DFT results

Within r2SCAN, ZnRbSb in P$\bar{6}$m2, no. 187 is found to have an electron effective mass of 0.07 electron masses.
Within r2SCAN, Zr$_3$Si$_4$C$_7$ in R3m, no. 160 is found to have an electron effective mass of 0.57 electron masses.
B$_2$Al$_2$P$_3$As in P3m1, no. 156 was studied in r2SCAN, where its electron effective mass equals 0.28 electron masses.
ordered ZrS$_{0.5}$Se$_{0.5}$Te in R3m, no. 160 was studied in r²SCAN+rVV10, where its electron effective mass equals 1.02 electron masses.
MoK$_2$OF$_5$ in I4mm, no. 107 was studied in BEEF-vdW (remark: doubtful), where its electron effective mass equals 7.63 electron masses.
ordered SrSn$_2$Te$_{2.5}$S$_{0.5}$ in C2/m, no. 12 was studied in r2SCAN, where its electron effective mass equals 0.16 electron masses.
Within LDA, ScBr$_2$I in C2/m, no. 12 is found to have an electron effective mass of 0.96 electron masses.
Within PBEsol, SnGa$_6$ZnN$_8$ in P$\bar{4}$2m, no. 111 is found to have an electron effective mass of 0.11 electron masses.
Hg$_4$PbSe$_2$Te$_3$ in I$\bar{4}$m2, no. 119 was studied in HISS, where its electron effective mass equals 0.13 electron masses.
Pb$_2$MgS$_2$Se in Immm, no. 71 was studied in mBEEF, where its electron effective mass equals 0.27 electron masses.
ordered Mg$_{0.25}$Hg$_{0.75}$S in P$\bar{4}$3m, no. 215 was studied in rSCAN, where its electron effective mass equals 0.10 electron masses.
ordered Cd$_{0.5}$Hg$_{0.25}$Zn$_{0.25}$S in Pmm2, no. 25 was studied in WC, where its electron effective mass equals 0.10 electron masses.